DFT (r2SCAN) predicts that a neutral Pd vacancy (next to 6 In and 3 La) in trigonal InPdLa (P31m, No. 157) (27-atom cell, chemical potentials of the pure elements) has a formation energy of 1.85 eV.
SevenNet-l3i5 (machine-learned potential) gives I substituting for Se (site 1 of 3) in Pt5S5Se3Te2 (P3m1) (1 in 9) (remark: doubtful: it includes the strain energy of another functional's geometry) a substitutional energy of 0.28 eV.